Simulation summary

1. LaIBr (P6₃mc, #186): optB88-vdW (remark: doubtful: it includes the strain energy of another functional's geometry) E − E(P6̄m2 ordering) -1.064 meV per atom
2. Ni₄AlAs₃ (P3̄m1, #164), P3̄m1 site ordering, fraction of unlike pairs = 12%: SevenNet-0 (machine-learned potential) E − E(P6̄m2 ordering) 11.33 meV per atom